Simulation summary

| Compound | Space group | Theory | Result |
|---|---|---|---|
| monoclinic Y3Te2S | C2/m | r2SCAN+rVV10 | lightness in the CIE L*a*b* color space 67; color coordinate a* 7; b* 22; chroma (C*ab) 23 |
| tetragonal NaAcCr2O8 | I-4m2 | r²SCAN | number of electrons in occupied 2p states per O atom 4.7; band center ε_2p − E_VBM of occupied O states -1.84 eV |
| tetragonal Ti4MoC4 | I4/m | r²SCAN | plasma frequency 3.79 eV; Fermi velocity vF (rms) 3.91 ×10⁵ m/s; ρ·λ 14.1 ×10⁻¹⁶ Ω m²; ħω_p,min 3.58 eV; largest intraband plasma frequency 4.19 eV; ρ0λ along the best axis 10.6 ×10⁻¹⁶ Ω m² |
| monoclinic Li5VO4F | Cc | HSE06 | computed electronic band gap 3.00 eV |
| cubic Ca3PBr3 | I4_132 | r2SCAN+rVV10 | ∂Eg/∂p -93.9 meV/GPa; computed volume deformation potential of the band gap aV 2.69 eV; computed slope of the minimum direct gap vs. ln(V/V0) 2.19 eV; bulk modulus (K) 28.6 GPa |
| RbSeH | P21/m | r2SCAN+rVV10 shifted to the HSE06 gap | photon energy hν at the 1 per micron onset of direct absorption 3.72 eV; computed absorption onset energy minus bandgap 0.03 eV; photon energy hν at the 10 per micron onset of direct absorption 4.66 eV; α_dir(589 nm) 0.00 per μm; photovoltaic efficiency limit of a 0.5 μm film from direct optical transitions 0.5 % |
| rhombohedral CsBiO3 | R-3 | r²SCAN | distance to the convex hull 0.0 meV per atom; cohesive energy per atom 3.54 eV per atom; mass per unit volume 6.39 g/cm³; formation energy per atom including spin-orbit coupling -1.151 eV per atom |
| cubic thorium(IV) phosphide | I-43d | r²SCAN | bulk/shear modulus ratio 1.84; longitudinal sound velocity vL 4.78 km/s; S-wave velocity VS 2.69 km/s; Debye-averaged speed of sound 2.99 km/s; Debye temperature 311 K; κ_min 0.69 W/(m·K) |
| ZrIrGa | Pnma | r²SCAN | reflection dip wavelength λ_dip 590 nm; dip reflectance 49 % |
| orthorhombic BaCe2ZnN4 | Cmcm | r²SCAN | effective mass of electrons 7.30 m₀ |
| triclinic C16H28N6O18P4Zn2 | P-1 | r2SCAN+rVV10 | CB effective mass me* at 15° from the a* direction 44 m₀ |
| tetragonal Sc5Ru4Rh | P4/mmm | r²SCAN | number of electrons in occupied 3d states per Sc atom 1.8; centre of gravity of the occupied Sc 3d states with respect to the Fermi energy -1.89 eV; number of electrons in occupied 4d states per Ru atom 7.6; centre of gravity of the occupied Ru 4d states with respect to the Fermi energy -1.67 eV; number of electrons in occupied 4d states per Rh atom 8.4; centre of gravity of the occupied Rh 4d states with respect to the Fermi energy -2.42 eV |